DFT results

| Crystal | Symmetry | System | Functional | Density of electronic states g(E) within roughly 0.4 eV on either side of the Fermi level [states/eV per atom] |
|---|---|---|---|---|
| rhombohedral La<sub>6</sub>RhCo | R-3 | Ru-on-Rh substitution, 1 in every 4 substituted | HSEsol | 0.849 |